PBEsol predicts that the (100) surface of In2AlAs3 in I-4m2 (8.4 Å film) has a specific surface energy of 0.61 J m-2.

PET-OMat-S (machine-learned potential) gives CdTe$_{2}$Zn in P$\bar{4}$m2 a shear modulus (VRH average) of 17.12 GPa, an E$_{VRH}$ of 44.67 GPa, a CdTe–ZnTe mixing energy (F$\bar{4}$3m endmembers as reference) of 9.596 meV per atom, a Poisson's ratio (Voigt–Reuss–Hill average) of 0.304, a polycrystalline longitudinal elastic wave velocity v$_{l}$ of 3.335 km s⁻¹ and a v$_{t}$ (polycrystal) of 1.768 km s⁻¹.

PBE predicts that Ti substituting for W in WGe2 in Immm (under +0.8% of biaxial strain in the (100) plane, 1 in 9) has a density of states N(E) averaged over approximately E$_{F}$ ± 0.4 eV of 0.328 states/eV per atom.

PBEsol predicts that a neutral Ba vacancy in Ba2BiSb2 in C2/m (25-atom cell, from the pure elements) has a defect formation enthalpy ΔH$_{f}$ of 3.27 eV.

PBEsol predicts that a (100) film of NiGe (about 8 Å thick, with Si for the outermost Ge) (remark: doubtful) has a density of states N(E) averaged over approximately E$_{F}$ ± 0.2 eV of 0.584 states/eV per atom.

HSEsol predicts that Cu2MnSiS4 in Pmn21 has a calculated energy band gap of 2.37 eV.

rev-vdW-DF2 gives Bi$_{3}$Se$_{2}$Te in P3m1 a ΔE$_{f}$ of -0.29 eV atom⁻¹.

PBE+D3(BJ) gives As substituting for S in Cs2Na2TeS in P4mm (1 in 4) a total spin moment m$_{s}$ of the cell of 0.999 Bohr magnetons and a largest local magnetic moment (spin contribution) of 0.316 Bohr magnetons.

PBE predicts that CoCu in P4/mmm (remark: doubtful: it includes the strain energy of another functional's geometry) has an enthalpy of mixing ΔH$_{mix}$ with respect to pure Fm$\bar{3}$m copper and Fm$\bar{3}$m cobalt of 163.8 meV per atom.

r2SCAN gives YLu3O6 in Cm an Y–neighbour distance averaged over the 7 closest atoms of 2.351 Å and a Lu–neighbour distance averaged over the 7 closest atoms of 2.329 Å.

rev-vdW-DF2 gives Ga$_{2}$InLa$_{3}$Pt$_{3}$ in Amm2 a density of states N(E) averaged over approximately E$_{F}$ ± 0.4 eV of 0.632 states/eV per atom.

r2SCAN gives S$_{I}$ in ClI$_{2}$K$_{3}$ in P$\bar{3}$m1 (1 of 8 replaced) a unit-cell edge length a of 4.753 Å, a lattice parameter c of 11.92 Å, an average distance from the dopant site to its 6 nearest neighbors of 3.359 Å and a relative change in volume per atom of -2.092 %.

PBEsol predicts that CsCl-type InRh (110) (6.8 Å slab) has a mean nearest-neighbor separation of 2.712 Å, a film thickness t from the outermost nuclear positions of 4.776 Å and a minimum atomic pair distance r$_{min}$ of 2.652 Å.

r2SCAN gives GeSn (10$\bar{1}$0) in P6$_{3}$/mmc (17.8 Å slab) an electron work function of 4.31 eV.

PBEsol predicts that zinc-blende MgO (110) (4.9 Å slab) has a VBM depth below vacuum of 5.25 eV. Experimentally, MgO (Fm-3m) has an ionisation energy of 9.1 eV (UPS).

r2SCAN gives Al$_{2}$As$_{3}$In$_{3}$P$_{2}$ in Cm a ΔE$_{f}$ of -0.49 eV atom⁻¹.

PET-OMat-S (machine-learned potential) gives Bi$_{3}$S$_{3}$SbTe$_{3}$ in Cm (remark: without LO-TO splitting) a maximum zone-center phonon frequency (no LO-TO splitting) of 228 cm^-1.

PBEsol predicts that CdF$_{4}$Sr in R$\bar{3}$m has a unit-cell edge length a of 3.952 Å, a lattice parameter c of 19.22 Å, a D$_{calc}$ of 5.288 g/cm3, a mean nearest-neighbor separation of 2.363 Å and a minimum atomic pair distance r$_{min}$ of 2.317 Å.

PBEsol gives CuZr$_{2}$ (110) in I4/mmm (4.5 Å slab) an electron work function of 3.97 eV.

r2SCAN gives Ag$_{5}$Zn$_{3}$ in Amm2 (remark: doubtful: the cell and its end members may not have kept one structure) an enthalpy of mixing ΔH$_{mix}$ with respect to pure P63/mmc zinc and P63/mmc silver of -17.85 meV per atom.

r2SCAN gives neutral Va$_{Al}$ (site 3 of 6) in Al$_{3}$N$_{2}$P in P3m1 (36-atom cell, chemical potentials of the pure elements) a defect formation enthalpy ΔH$_{f}$ of 5.46 eV.

PBE+D3(BJ) gives Mo$_{3}$S$_{5}$Se in Cm a volume per atom of 17.6 Å³/atom.

PBEsol gives CdMgTe$_{2}$ in Cm (remark: doubtful) a static k value of 9.6.

optB88-vdW gives an atomically thin sheet of AlSe in C2/m (1 monolayer) a VBM depth below vacuum of 5.22 eV.

r2SCAN predicts that an atomically thin sheet of Ga$_{2}$In$_{2}$SSe$_{3}$ in Cm (1 monolayer) has a calculated minimum direct band gap of 2.270 eV.

SevenNet-0+D3(BJ) (machine-learned potential) predicts that Ga$_{Sn}$ (site 2 of 2) in S$_{3}$Se$_{3}$Sn$_{2}$Ti in P3m1 (1 of 8 replaced) has a substitutional energy of -0.04 eV.

PBEsol predicts that Ge$_{In}$ in chalcopyrite AgInSe$_{2}$ in I$\bar{4}$2d (12.5% Ge doping) has a unit-cell edge length a of 6.056 Å, a lattice parameter c of 11.85 Å, an average distance from the dopant site to its 4 nearest neighbors of 2.530 Å and a relative change in volume per atom of -0.584 %.

HSE06 predicts that SiGeO4 in C2221 (remark: doubtful: it includes the strain energy of another functional's geometry) has a SiO$_{2}$–GeO$_{2}$ mixing energy (P41212 endmembers as reference) of 14.72 meV per atom.

r²SCAN+D3(BJ)-ATM gives a sheet of β-InSe in P63/mmc (1 layer) an electron effective mass of 0.20 m_e.

PBE predicts that the (111) surface of L12 AlFe3 in Pm-3m (6.2 Å film) (remark: doubtful) has a spin polarisation in the vicinity of the Fermi level of -32.38 %.

PBE+D3(BJ) predicts that Sn substituting for Ga (next to 1 Ga and 3 Te) in InGa3Te2Se2 in P3m1 (1 in 12) has a unit-cell edge length a of 4.011 Å, a lattice parameter c of 16.33 Å, an average distance from the dopant site to its 4 nearest neighbors of 2.783 Å and a relative change in volume per atom of 1.275 %.

LDA predicts that CoNiSi$_{6}$Ti (100) in I4mm (3.6 Å slab) (remark: doubtful) has a density of states N(E) averaged over approximately E$_{F}$ ± 0.2 eV of 0.319 states/eV per atom.